First-principles data

## ordered SrAl0.25Ga0.75SiH (P3m1)
optB88-vdW results
remark: doubtful: it includes the strain energy of another functional's geometry
formation energy: -0.54 eV/atom

## Ni3AgCuIn (P3m1)
MACE-MPA-0 (machine-learned potential) results
formation energy: 0.08 eV/atom